{"formula": "reaction Sc(CH3NC(CH3)NCH2)(Me-amd)2* → Sc(Me-amd)2* + CH3NC(CH3)NCH2* on Sc/Si-terminated ScSi(010) (axes c < a < b)", "case": "Me-amd: N,N'-dimethylacetamidinate", "xc": "rev-vdW-DF2", "Sc-N distance in the transition state (breaking bond) [Å]": 3.22, "magnitude of the transition state's imaginary frequency (rigid slab) [cm-1]": 63, "net Bader charge on the adsorbate in the transition state [e]": -1.95, "zero-point correction to the forward barrier [eV]": -0.08}
{"formula": "the reaction Sc(Me-amd)2* → Sc(Me-amd)* + Me-amd* on Al/Sc-terminated Al3Sc(111)", "case": "Me-amd: N,N'-dimethylacetamidinate", "xc": "rev-vdW-DF2", "Sc-N distance in the transition state (breaking bond) [Å]": 2.90, "magnitude of the transition state's imaginary frequency (rigid slab) [cm-1]": 55, "net Bader charge on the adsorbate in the transition state [e]": 0.00, "zero-point correction to the forward barrier [eV]": -0.01}